First-principles data

Q: What does r²SCAN ΔSCF on r²SCAN+rVV10 geometries give for a surface Ti atom (bonded to 6 O; 1.4 Å below the adsorbate-free surface's top heavy atom) beside reacted XeF2 (split into Xe (with no bond to the surface) and 2 × F (on Ti)) on hydroxylated anatase TiO$_2$(001) at a terminal OH coverage of 4.7 nm⁻² (adsorbed at an areal density of 0.78/nm²) (remark: its lab check passed, but had no case like this; the real surface's full reconstruction is left out; other products may be lower; less sure for a transition metal in a compound)?
A: The titanium 2p3/2 core-electron binding energy shift (ΔCEBE) from the same level in the substrate is -0.26 eV, the initial-state part of BE(Ti 2p3/2) − BE(substrate Ti 2p3/2) is -0.60 eV and the final-state (screening) contribution to the Ti 2p3/2 binding energy shift from the substrate line is 0.34 eV.